LaH₂I (R3̄m), atomically thin sheet, 1L by HSEsol => theoretical energy band gap 2.91 eV
CuIrS₂ (P2/m), (100) face, film 11.8 angstroms in thickness by DFT-PBEsol => CBM depth below vacuum 3.83 eV
CuCoNiS₄ (Imma), neutral sulfur-site vacancy (V_S) (next to 2 Co, 1 Cu and 1 Ni), cell size N_atoms = 28 by DFT-r2SCAN => mean outward NN displacement Δr around the defect 0.162 Å, largest atomic shift in the host crystal 0.429 Å
W₂Se₃Te (P6̄m2), substitutional arsenic impurity at the selenium site (As_Se) (site 3 of 3), 1 in every 18 substituted by rVV10 (remark: doubtful) => theoretical largest Eg near the Fermi energy 0.328 eV
HfNbCr4 (F-43m), Mn substituting for Cr, 1 in 16 by DFT-HSE06 => density of states within about 0.4 eV of the Fermi energy 0.438 states/eV per atom
HfTiCu (I4mm), (110) face, film 8.6 angstroms in thickness by r²SCAN+D3(BJ)+SOC (remark: doubtful: it includes the strain energy of another functional's geometry) => surface energy per unit area 2.47 J m-2
Fe₆Al₂GaB₆ (C2/m) by rMS-RPBEl (remark: doubtful: it includes the strain energy of another functional's geometry) => excess enthalpy over a mechanical mixture of Cmmm Fe₂AlB₂ and Cmmm Fe₂GaB₂ -1.954 meV atom⁻¹
BeZnS₂ (P4̄m2), substitutional chlorine impurity at the sulfur site (Cl_S), 1 in every 16 substituted by DFT-HSE06 => energy of substitution 2.63 eV
IrRhZnGa (F-43m) by SOGGA => density of states within about 0.4 eV of the Fermi energy 0.295 states/eV per atom
PtAuAg₂ (C2/m) by PET-MAD-S 1.6 (machine-learned potential) => bulk modulus K 129 GPa
L12 PdCu₃ (Pm3̄m), substitutional lithium impurity at the copper site (Li_Cu), Li doping level: 16.7% by DFT-PBEsol => unit-cell parameter a 3.654 Å, average nearest-neighbor distance at the 12-coordinate dopant site 2.584 Å, volume change per atom -0.038 %
gallium sesquiselenide (C2/m), atomically thin sheet, 1L by rVV10 => average electron effective mass 0.19 m_0
γ-titanium monoaluminide, substitutional indium impurity at the aluminum site (In_Al), 1 in every 16 substituted by DFT (LDA) => density of states within about 0.4 eV of the Fermi energy 0.888 states/eV per atom
HfZr₂TiN₄ (C2/m), neutral titanium-site vacancy (V_Ti), cell size N_atoms = 32 by DFT-HSE06 => density of states within about 0.4 eV of the Fermi energy 0.255 states/eV per atom
MgZn₂SSe₂ (Cm), substitutional arsenic impurity at the selenium site (As_Se) (site 3 of 4), 1 in every 8 substituted by DFT-r2SCAN (remark: doubtful: the moment doesn't fit the electron count, so bands are partly filled on this k-mesh) => M_tot per cell 0.776 μ_B, highest spin magnetic moment among all atomic sites 0.231 μ_B
La₂AlSi (Amm2), (010) face, film 4.5 angstroms in thickness by DFT-r2SCAN => surface energy per unit area 1.11 J m-2
V3NiPt (Cmcm) by optB88-vdW => density of states within about 0.4 eV of the Fermi energy 0.929 states/eV per atom
ZrTi₇Se₈ (Cm) by PET-MAD-S 1.6 (machine-learned potential) => bulk modulus K 97 GPa
Mg₂NbPd₃ (P4/mmm), (110) face, film 6.2 angstroms in thickness by DFT-PBEsol => work function φ 4.13 eV
Sc₆GeTe₃S₂ (C2) by PET-OMat-S (machine-learned potential) => bulk modulus K 68 GPa
Sb4STe5, sheet by HISS (remark: doubtful) => valence band maximum below the vacuum level 5.26 eV
Hf₂CSe (P6₃/mmc), neutral selenium on the carbon site (Se_C), 32-site supercell, all Δμ = 0 relative to the elemental phases by DFT-PBEsol => defect formation energy 2.34 eV
copper aluminum selenide (P4₂/m), neutral aluminum on the selenium site (Al_Se), cell size N_atoms = 32 by DD-RSH-CAM => theoretical E_LUMO − E_HOMO 1.472 eV, M_tot per cell 1 μ_B, highest spin magnetic moment among all atomic sites 0.093 μ_B
CuHg2GaTe4 (I-42m), P substituting for Te, 1 in 16 by DFT-r2SCAN => energy of substitution 0.66 eV